| crystal | symmetry | system | functional | remark | result | experiment |
|---|---|---|---|---|---|---|
| triclinic Zr2HfS3Te3 | No. 1 | - | rVV10 | - | density of states within about 0.4 eV of the Fermi level 0.225 states/eV per atom | - |
| monoclinic Bi2In2SSeTe4 | No. 8 | - | r2SCAN+D3(BJ) | - | mean electron effective mass 0.20 m_e | - |
| rhombohedral InTi2N | No. 160 | - | HISS | - | calculated band gap 0.00 eV | InTi2N (Cr2AlC type, P63/mmc): band gap = 0 eV (a metal, no gap) |
| tetragonal IrRuCaSi2(100) surface | No. 119 | film thickness 4.1 Å | v2-sregTM | - | calculated band gap 0.00 eV | - |
| tetragonal SnNi4Y2Ge3 | No. 115 | neutral germanium self-interstitial (Ge_i), 30-atom host supercell | r2SCAN-L | - | density of states within about 0.4 eV of the Fermi level 0.529 states/eV per atom | - |
| orthorhombic SnCu2Te3(010) surface | No. 44 | film thickness 19.3 Å | MS-B86bl | doubtful: it includes the strain energy of another functional's geometry | surface energy 0.20 J/m2 | - |
| monoclinic PbCO2Cl(110) surface | No. 12 | film thickness 16.6 Å | DFT (PBEsol) | - | calculated band gap 2.88 eV | - |
| rhombohedral TiBi2SrO6 | No. 146 | - | hybrid DFT (HSE06) | doubtful: it includes the strain energy of another functional's geometry | formation energy -2.12 eV/atom | - |
| monoclinic Sn2Fe3MnF12 | No. 5 | - | hybrid DFT (HSE06) | doubtful: the cells may differ in a second way, such as a distortion that only some of them made, so their differences needn't come from the stated change | calculated band gap 3.24 eV | - |
| orthorhombic Ge9Si5 | No. 44 | - | DFT (PBEsol) | - | lattice constant a 3.955 Å; lattice constant b 3.957 Å; lattice constant c 39.11 Å | - |
| rhombohedral Ni3TiSi8 | No. 166 | - | DFT (PBEsol) | - | density of states within about 0.4 eV of the Fermi level 0.397 states/eV per atom | - |
| tetragonal Al3Ga4Ba | No. 123 | zinc replacing aluminum (ZnAl) (8-fold site), with 4.17% zinc | DFT (r2SCAN) | - | density of states within about 0.4 eV of the Fermi level 0.263 states/eV per atom | - |
| monoclinic Nb2GaInO8 | No. 3 | - | DFT (r2SCAN) | - | mean distance from In to its 6 nearest neighbours 2.150 Å; mean distance from Ga to its 6 nearest neighbours 2.021 Å | - |
| monoclinic IrCuS2(100) surface | No. 10 | film thickness 17.7 Å | DFT (PBEsol) | - | electron affinity 3.75 eV | - |
| trigonal AlFeCu2O4(11-20) surface | No. 164 | film thickness 7.0 Å | r2SCAN+rVV10 | - | ionization energy 4.80 eV | - |
| Pb6S5 | C2/m | (110) surface, 5.9 Å film | DFT (LDA) | doubtful: the average over energy may be far from the value at the Fermi level itself, and can even change the other way | density of states within about 0.2 eV of the Fermi level 0.359 states/eV per atom | - |
| tetragonal CrHoO4 | No. 141 | - | PBEsol+DMFT | - | largest lasting moment of a d shell in the paramagnet 0.956 μB; largest instantaneous moment of a d shell 1.804 μB; mass enhancement of the quasiparticles 2.060 | - |
| tetragonal TaTi2ZrGe2 | No. 99 | - | SCAN | - | density of states within about 0.4 eV of the Fermi level 0.679 states/eV per atom | - |
| rhombohedral GaCuNiLa(11-20) surface | No. 160 | film thickness 6.3 Å | r2SCAN+rVV10 | - | density of states within about 0.2 eV of the Fermi level 0.755 states/eV per atom | - |
| tetragonal FeRu2V5(100) surface | No. 139 | film thickness 4.1 Å | hybrid DFT (HSE06) | - | work function 4.52 eV | - |
| Sc3Ag2Ga4 | C2/m | (001) surface, 14.5 Å film | HISS | doubtful: it includes the strain energy of another functional's geometry | surface energy 1.17 J/m2 | - |
| triclinic Zr6MgN | No. 2 | - | r2SCAN+SOC | - | density of states within about 0.4 eV of the Fermi level 0.878 states/eV per atom | - |
| rhombohedral InScO3 | No. 146 | germanium replacing indium (GeIn) (site 1 of 2), 1/8 substitution | r2SCAN+rVV10 | doubtful: it includes the strain energy of another functional's geometry | substitution energy 2.34 eV | - |
| Ti4InGeN2 | P-6m2 | O substituting for N, 1 in 8 | DFT (PBEsol) | - | density of states within about 0.4 eV of the Fermi level 0.562 states/eV per atom | - |
| rhombohedral ZnHgMg2S4 | No. 160 | - | hybrid DFT (HSE06) | - | calculated widest gap near the Fermi level 2.090 eV; calculated gap between filled and empty levels 2.090 eV | - |
| tetragonal In2ScYN4 | No. 99 | silicon replacing indium (SiIn) (site 1 of 2), 1/8 substitution | DFT (r2SCAN) | - | calculated widest gap near the Fermi level 0.896 eV; calculated gap between filled and empty levels 0.000 eV | - |
| cubic Ru12W(001) surface | No. 204 | film thickness 10.7 Å | r2SCAN+SOC | - | work function 4.82 eV | - |
| NbV4Mn5 | P4/mmm | - | SevenNet-l3i5 (machine-learned potential) | - | bulk modulus 240 GPa | - |
| Sr4TiCoO8 | Cmmm | - | DFT (PBEsol) | - | volume 12.8 Å³/atom | - |
| monoclinic H6InGaN2F6 | No. 8 | - | DFT (LDA) | doubtful: it includes the strain energy of another functional's geometry | formation energy -1.77 eV/atom | - |
| L21 AlCo2Mn | - | nickel replacing cobalt (NiCo), with 12.5% nickel | MGGAC | - | density of states within about 0.4 eV of the Fermi level 0.562 states/eV per atom; spin polarisation near the Fermi level 25.25 %; net spin moment of the cell 17.38 μB; largest spin moment on one atom 3.123 μB | - |
| tetragonal GaPt12Mn3 | No. 123 | iridium replacing platinum (IrPt) (site 3 of 5), with 8.33% iridium | BLYP | - | density of states within about 0.4 eV of the Fermi level 0.756 states/eV per atom; spin polarisation near the Fermi level 30.40 %; net spin moment of the cell 12.05 μB; largest spin moment on one atom 3.640 μB | - |